{"compound": "gas-phase reaction HfCp2Cl2 + SiH3NHSiH3 → Hf(N(SiH3)2)Cp2Cl + HCl", "system": "second reactant: a molecular model of an imide bridge; surface modeled: silicon nitride", "method": "ωB97M-V//ωB97X-D3(BJ)", "remark": "not checked against measurements; the saddle lies below the separated products", "ΔH‡ (298 K, singlet path, vs. separated reactants) [kJ/mol]": 60.9}
{"compound": "the gas-phase reaction Si(NMe2)3(StBu) → Si(NMe2)3(SH) + Me2C=CH2", "method": "r2SCAN-D4//PBE0-D3(BJ)", "remark": "not checked against measurements", "ΔH‡_298K for a single step [kJ/mol]": 189.2}
{"compound": "gas-phase conversion of HfI4 to Hf(NH2NH)I3 via protonolysis by N2H4 with release of HI", "method": "ωB97M-V//ωB97X-D3(BJ)", "remark": "this method missed its lab check on activation energies; the saddle lies below the separated products", "ΔH‡ (298 K, singlet path, vs. separated reactants) [kJ/mol]": -10.1}
{"compound": "gas-phase reaction SiMe3(NHtBu) → SiMe3(NH2) + Me2C=CH2", "method": "PBE0-D3(BJ)", "remark": "not checked against measurements", "ΔH‡_298K for a single step [kJ/mol]": 286.4, "one-step entropy change on activation at 298 K and 1 bar [J/(mol K)]": 2}
{"compound": "gas-phase abstraction Ir(EtCp)(cod) + H → Ir(cyclo[CH2CH2CHCHCH2CHCHCH])(EtCp) + H2", "system": "cod: 1,5-cyclooctadiene", "method": "PW6B95-D3(BJ)//ωB97X-D3(BJ)", "remark": "the same calculation in ωB97M-V missed its lab check on activation energies", "enthalpy barrier at 298 K with respect to the free reactants on the doublet potential energy surface [kJ/mol]": 3.8}
{"compound": "gas-phase reaction Ru(C2H5)Cp(CO)2 + Si(NH2)4 → Ru(NH2)Cp(CO)2 + Si(NH2)3(CH2CH3)", "system": "second reactant: a molecular model of an amino group; surface modeled: silicon nitride", "method": "PBE0-D3(BJ)//ωB97X-D3(BJ)", "remark": "not checked against measurements; another of the model's groups binds in the highest saddle, which may lie too low; part of the path wasn't followed, so the barrier may be higher", "ΔH‡ (298 K, singlet path, vs. separated reactants) [kJ/mol]": 206.6}
{"compound": "gas-phase protolysis Ir(acac)(CO)2 + H2O2 → Ir(OOH)(CO)2 + Hacac", "system": "Hacac: acetylacetone (enol), acac: acetylacetonate", "method": "PW6B95-D3(BJ)//ωB97X-D3(BJ)", "remark": "the same calculation in ωB97M-V missed its lab check on activation energies; the saddle lies below the separated products; part of the path wasn't followed, so the barrier may be higher", "ΔH‡ (298 K, singlet path, vs. separated reactants) [kJ/mol]": 42.9}
{"compound": "WF6 + SiH(CH3)3 → WHF5 + SiF(CH3)3 (gas-phase ligand exchange)", "method": "r2SCAN-D4//ωB97X-D3(BJ)", "remark": "not checked against measurements; part of the path wasn't followed, so the barrier may be higher", "ΔH‡ (298 K, singlet path, vs. separated reactants) [kJ/mol]": 77.5}
{"compound": "the gas-phase reaction Co(Me-amd)2 → CoH(Me-amd) + CH3NC(CH3)NCH2", "system": "Me-amd: N,N'-dimethylacetamidinate", "method": "r2SCAN-D4//ωB97M-V", "remark": "the same calculation in ωB97M-V missed its lab check on main-group barriers; the saddle lies below the separated products; a ground state's spin is unsure; a bond opens before this saddle, over an unknown barrier", "activation enthalpy ΔH‡ at 298 K, one step [kJ/mol]": 145.6}
{"compound": "gas-phase reaction TaF5 + H2 → TaHF4 + HF", "method": "CCSD(T)//PBE0-D3(BJ)", "remark": "not checked against measurements; the saddle lies below the separated products", "ΔH^‡ at 298 K for one step, referenced to isolated reactants [kJ/mol]": 155.9}
{"compound": "the gas-phase reaction NbCl5 + H2O → NbCl4(OH) + HCl", "method": "PBE0-D3(BJ)", "remark": "not checked against measurements; the barrier from the reactants' complex may be much higher", "ΔH^‡ at 298 K for one step, referenced to isolated reactants [kJ/mol]": 11.9, "ΔS‡ (298 K, 1 bar), one step, relative to separated reactants [J/(mol K)]": -140}
{"compound": "gas-phase reaction SiMe2(OMe)2 + NH3 → SiMe(NH2)(OMe)2 + CH4", "method": "CCSD(T)//PBE0-D3(BJ)", "remark": "not checked against measurements; the barrier from the reactants' complex may be much higher", "ΔH^‡ at 298 K for one step, referenced to isolated reactants [kJ/mol]": 206.7}
{"compound": "the gas-phase reaction SeH(NiPr2) → Se + HNiPr2", "method": "PBE0-D3(BJ)", "remark": "not checked against measurements; the products need a change of spin", "ΔH‡_298K for a single step [kJ/mol]": 130.2, "one-step entropy change on activation at 298 K and 1 bar [J/(mol K)]": -6}
{"compound": "gas-phase reaction POCl3 + H2O → POCl2(OH) + HCl", "method": "CCSD(T)//PBE0-D3(BJ)", "remark": "not checked against measurements; the barrier from the reactants' complex may be much higher", "ΔH^‡ at 298 K for one step, referenced to isolated reactants [kJ/mol]": 161.9}
{"compound": "the gas-phase oxidative addition PtCl2(CO) + CH3CH2I → Pt(C2H5)Cl2I(CO)", "method": "r2SCAN-D4//ωB97X-D3(BJ)", "remark": "the same calculation in ωB97M-V missed its lab check on activation energies; backside and radical paths weren't searched", "ΔH‡ (298 K, singlet path, vs. separated reactants) [kJ/mol]": -5.9}
{"compound": "the gas-phase reaction Al(CH3CH(CH2)CH3)2(acac) → AlH(CH3CH(CH2)CH3)(acac) + CH3C(CH2)CH3", "system": "acac: acetylacetonate", "method": "ωB97M-V//PBE0-D3(BJ)", "remark": "this method missed its lab check on main-group barriers", "activation enthalpy ΔH‡ at 298 K, one step [kJ/mol]": 201.7}